Calculated properties

HISS run on In2AlN3 [#164], (11-20) surface plane, 7.9 Å film finished: calculated band gap = 0.36 eV
HSEsol+SOC run on InAlPSb [#160], (11-20) surface plane, 10.5 Å film finished: calculated band gap = 0.92 eV
HSE06 hybrid DFT run on Ba3Pd2Ge4, (110) film, about 8 Å thick (on the ordered crystal's own axes), with Ni for the outermost Pd finished: calculated band gap = 0.00 eV
HSE06 hybrid DFT run on RbK2NbO4 [#121], (100) surface plane, 8.9 Å film finished: calculated band gap = 3.80 eV
HISS run on MgPtPdAl [F-43m], (110) surface, 13.1 Å film finished: calculated band gap = 0.00 eV
HISS run on Cu2NiIn [#129] finished: calculated band gap = 0.00 eV
HSE06 hybrid DFT run on Hf2Zr2NbN5 [#44], (010) surface plane, 9.0 Å film finished: calculated band gap = 0.00 eV
r2SCAN meta-GGA run on ZrHgS2 [#15], (100) surface plane, 9.3 Å film finished: calculated band gap = 0.26 eV
r2SCAN meta-GGA run on SrCaSi4 [#164], (11-20) surface plane, 5.9 Å film finished: calculated band gap = 0.00 eV
HSE06 hybrid DFT run on ScHfP2 [I41/amd], (110) surface, 5.5 Å film finished: calculated band gap = 0.00 eV
HSE06 hybrid DFT run on SrZn [#62], (001) surface plane, 12.4 Å film finished: calculated band gap = 0.00 eV
GGA-PBEsol run on TlPtAsO6 [#149] finished: calculated band gap = 0.00 eV
HSE06 hybrid DFT run on SrSiV2O8 [P-3], (10-10) surface, 4.6 Å film finished: calculated band gap = 3.70 eV
HSE06 hybrid DFT run on Zn2Y3InGe2N8 [#5] finished: calculated band gap = 2.21 eV
HSE06 hybrid DFT run on PuOsB4 [#65], (010) surface plane, 14.1 Å film (remark: not the ground state) finished: calculated band gap = 0.00 eV
HSE06 hybrid DFT run on SrScIn [#129], (100) surface plane, 12.3 Å film finished: calculated band gap = 0.31 eV